First-principles data

compound; symmetry; functional; result
AgBiF6Pb; P-31c, no. 163; DFT-r2SCAN; "shortest Bi–F bond length 2.27 Å; shortest Ag–F bond length 2.46 Å; shortest Pb–F bond length 2.47 Å"
C8H8Cl2CuN4O8; C2/c; r²SCAN+rVV10; "shortest C–H bond length 1.08 Å; shortest C–N bond length 1.34 Å; shortest O–Cl bond length 1.44 Å; shortest Cu–N bond length 2.04 Å"